Task: estimate the harmonic transition-state theory on RPBE//rev-vdW-DF2 result for the surface reaction Ru(PF3)5_ads → Ru(PF3)4_ads + PF3_ads on Ru(0001) with an O precoverage of 5.0 × 10¹⁴ atoms/cm² (1.59 nm² cell) (remark: the barrier may be too high, as the path starts above the reactants' lowest state; may be too fast, as any rise to the separated fragments isn't counted; further bonds break past the saddle; the reactant is unbound in this method, so this means little).
Answer: log10 of the forward rate constant in s⁻¹ at 200 °C -21.6, log10 of the forward rate constant in s⁻¹ at 300 °C -15.7 and log10 of the forward rate constant in s⁻¹ at 400 °C -11.5